According to AM05, ordered TiSi0.5Ge0.5 (#6) (remark: doubtful: it includes the strain energy of another functional's geometry) has an excess enthalpy over a mechanical mixture of Cmcm TiSi and Cmcm TiGe of 14.12 meV atom⁻¹.